First-principles data

h-boron nitride, N_B-Mg_B associate, at the measured lattice, charge +2, spin 1/2, about C1 symmetry, nucleus: B with 3 N at 1.43 to 1.46 Å, 1.43 Å from the atom with the most spin by HSE06 (remark: in a test radical the isotropic part was over 25% off the all-electron value) => principal ¹¹B hyperfine coupling constant of smallest magnitude -4.32 MHz, principal ¹¹B hyperfine coupling constant with the second-largest absolute value -18.6 MHz, ¹¹B principal hyperfine component A_zz (largest in magnitude) -22.0 MHz, part of the ¹¹B hyperfine constant a_iso due to core-electron spin polarization 0.31 MHz